Q: What does TASK give for (V_O + F) near the interface of amorphous SiO2 with overlying monoclinic HfO2(001) (a-SiO2 side of interface 1, d = 6.2 Å) (remark: one site in one model; shallow levels aren't counted)?
A: The lowest-energy charge state with the Fermi level at the valence-band maximum of monoclinic HfO2 is 1 e and the stable charge with the Fermi level at the CBM of monoclinic HfO2 is -1 e.